According to PBEsol on r2SCAN geometries, Al on Ti's site (0.9 Å outside the electrode's outer plane; nearest its centre are Al at 0.0 Å, O at 1.8 Å and O at 1.8 Å) in a stack of TiN(001)/a-HfO₂/TiN(001) stack with 5.2 extra O atoms per nm² (remark: atoms' shifts narrowly missed their lab check; one small model of the interface; the stack has a lower, rebuilt form; includes a wider rearrangement of the stack; atoms move off their sites) has a change in Ti 2p binding energy on introducing the defect (initial-state model, single-atom value, 2nd highest among 3 kinds of site 3.3 Å from the defect centre) of -0.02 eV, a defect-induced Ti 2p core-level binding energy shift (initial-state approximation, single atom at 3.3 Å from the defect centre, highest-valued of 3 groups there) of 0.10 eV, a defect-induced N 1s core-level binding-energy shift without final-state effects, for an individual atom 3.4 Å from the defect centre of -0.26 eV, a defect-induced Ti 2p core-level binding-energy shift without final-state effects, for an individual atom 3.4 Å from the defect centre of -0.08 eV, a mean defect-induced chemical shift of the titanium 2p binding energy (initial state, 2 atoms, lower-valued of 2 environments at 3.5 Å from the defect centre) of 0.14 eV and a defect-induced initial-state Ti 2p binding-energy shift for one atom 3.5 Å from the defect center (higher-valued of 2 site types at that distance) of 0.84 eV.